First-principles data

| formula | symmetry | system | method | result |
|---|---|---|---|---|
| K(HF)(H₂PO₄) | #14 | (1 1 1) surface plane | r²SCAN | surface energy 0.22 J/m² |
| titanium indium nitride Ti₂In₂N | #166 | (0001) surface plane | the study of adsorption in HSE06+D4 (starting from r2SCAN's structures) | adsorption energy of CO by HSE06+D4 -0.09 eV |
| cobalt gallium oxide CoGa₂O₄ | #227 | - | r2SCAN+U | shear modulus 81 GPa; Young's modulus 214 GPa |
| terbium cobalt iodide Tb₇CoI₁₂ | #148 | - | the study of doping limits (r2SCAN+rVV10, against HSE06's band edges) | n-type doping limit below the conduction-band bottom -0.494 eV; p-type doping limit above the valence-band top -1.30 eV |
| MnFe₆Co₅ intermetallic | #65 | dilute Cr impurity | r²SCAN | heat of solution of Cr 0.16 eV; heat of solution of Cr at saturation 0.16 eV; change of volume by one atom of Cr 0.3 Å³ |
| Hf₂InC MAX phase | - | (101̄0) surface plane | r²SCAN | surface energy 1.92 J/m² |
| ordered Cd₀.₅Zn₀.₅O | #166 | - | HSE | theoretical least direct gap 1.61 eV; theoretical band gap with spin-orbit coupling 1.52 eV |
| MnFeB3 | Cmcm | - | r²SCAN | net moment 0.00 μB per atom |